Compound	Space group	System	Theory	γ_surf [J/m²]
half-Heusler HfNiSn	F-43m	(100) surface, no spin	r2SCAN	2.1
BBN (BaBi2Nb2O9)	Cmc21	(110)-oriented surface	r2SCAN	0.9
CsKSnBi	Pbcm	(120)-oriented surface	r2SCAN+rVV10	0.4
Ca6Pd5	Immm	(001)-oriented surface	r2SCAN	0.7